- AlBeH₅ in P2₁: r2SCAN shifted to the HSE06 gap onset of direct absorption at 1 per μm 5.30 eV, theoretical onset above band gap 0.52 eV, onset of direct absorption at 10 per μm 6.46 eV, direct absorption at 589 nm 0.00 per μm, efficiency of an ideal solar cell 0.5 μm thick by direct absorption 0.0 %